IrCoNi2Si2 (space group P4mm) (on the lattice of IrPdNi2Si2) was studied in SevenNet-l3i5 (machine-learned potential), where its lowest optical phonon at the zone centre (negative if imaginary) equals 92.17 cm⁻¹.
Within MACE-MPA-0 (machine-learned potential), Cd2MnTe3 (space group P63mc) (remark: not the ground state) is found to have a lowest optical phonon at the zone centre (negative if imaginary) of 17.72 cm⁻¹.
InGa3P2Sb2 (space group P-4m2) (-1% biaxial strain in the (001) plane) was studied in PET-MAD-S 1.6 (machine-learned potential), where its lowest optical phonon at the zone centre (negative if imaginary) equals 56.32 cm⁻¹.
BeHgS2 (space group I-42d) was studied in PET-MAD-S 1.6+D3(BJ) (machine-learned potential), where its lowest optical phonon at the zone centre (negative if imaginary) equals 43.78 cm⁻¹.
Within DFT-PBEsol, AlNbO4 (space group F-43m) (on the lattice of GaNbO4) is found to have a lowest optical phonon at the zone centre (negative if imaginary) of 133.8 cm⁻¹.
B2Ga2Al3P7 (space group R3m) (on the lattice of B2Ga2Al3As7) was studied in DFT-r2SCAN, where its lowest optical phonon at the zone centre (negative if imaginary) equals 54.83 cm⁻¹.
Ag2ZrP2 (space group P-3m1) was studied in DFT-HSE06, where its lowest optical phonon at the zone centre (negative if imaginary) equals 72.96 cm⁻¹.
AlN (space group F-43m) (-3% uniaxial strain along [110], other dimensions held) was studied in DFT-PBEsol, where its lowest optical phonon at the zone centre (negative if imaginary) equals 669.7 cm⁻¹, its mean electronic relative permittivity equals 4.607 and its long-wavelength refractive index (mean over directions) equals 2.146. As measured, unstrained AlN (P63mc) has a refractive index of 2.11 (at 1550 nm, 300 K). As measured, unstrained AlN (zinc blende, F-43m) has an electronic permittivity of 4.2.
Within SevenNet-l3i5 (machine-learned potential), Ir2Rh (space group Immm) is found to have a lowest optical phonon at the zone centre (negative if imaginary) of 88.95 cm⁻¹.
Within DFT-r2SCAN, ordered Ni2Ge0.5Si0.5 (space group P4/mmm) is found to have a lowest optical phonon at the zone centre (negative if imaginary) of 146.8 cm⁻¹.
Within rVV10, ordered HfS1.75Te0.25 (space group Pm) is found to have a lowest optical phonon at the zone centre (negative if imaginary) of 20.97 cm⁻¹.
Within SevenNet-0 (machine-learned potential), Hf2Mn3Ir (space group R-3m) (remark: not the ground state; doubtful: it relaxed to a cell whose proportions differ from the given one's by over 8%) is found to have a lowest optical phonon at the zone centre (negative if imaginary) of 74.54 cm⁻¹.